Crystal & Case & Functional & Total spin-up minus spin-down population of the Al atoms [electrons] & Total spin-up minus spin-down population of the Be atoms [electrons] & Total spin-up minus spin-down population of the N atoms [electrons] \\
\hline
aluminum nitride & Be_Al-Be_Al, q = -1, S = 1/2, approximate Cs symmetry & PBEsol on HSE06 geometries & 0.03 & 0.01 & 0.96 \\